{"compound": "claudetite II (arsenic(III) oxide)", "method": "r2SCAN with independent particles and G0W0's gap, at 230 nm", "Δn at 230 nm (for hν < direct Eg)": 0.105, "refractive index at 230 nm (for photon energies below the direct gap)": 2.14}